Computed values

triclinic Ge1 O12 S4 Si1 (No. 2)
functional: DFT-PBE
conduction-band effective mass: 0.93 m₀

monoclinic Al1 Cd1 Ga1 S4 (No. 5)
functional: WC
conduction-band effective mass: 0.23 m₀